{"formula": "Ga on Si's site near the interface of Si3N4 on the polar faces of Al0.25Ga0.75N", "case": "5.6 Å into the amorphous Si3N4 from interface 1, the metal face, (0001), of Al0.25Ga0.75N against Si3N4, at a site bonded to 4 N", "xc": "r2SCAN", "remark": "one site in one model; the glass itself may hold the carrier; includes a wider rearrangement of the stack; involves a charge at which the stack's own anions bond to each other; the same calculation in HSE06 missed its lab check", "energy of the +1/0 transition level relative to the valence-band edge of Al0.25Ga0.75N [eV]": 0.83}